Within transition-state theory on r2SCAN+rVV10, a single W adatom on Al(111) under 1.5% of biaxial tension (remark: not checked against measurements; the prefactor is assumed, and may be tenfold off) is found to have an adatom-surface atom exchange rate per path at 25 °C of 4.4e+10 s⁻¹ and an adatom-surface atom exchange rate per path at 100 °C of 1.5e+11 s⁻¹. one adsorbed Ti atom on a (110)-oriented Cu substrate compressed by 1.5% along both in-plane directions was studied in transition-state theory on RPBE with r2SCAN+rVV10's prefactor (remark: not checked against measurements; the prefactor is assumed, and may be tenfold off; only a scale, as the barrier is under 3 kT), where its adatom-surface atom exchange rate per path at 400 °C equals 2.2e+11 s⁻¹.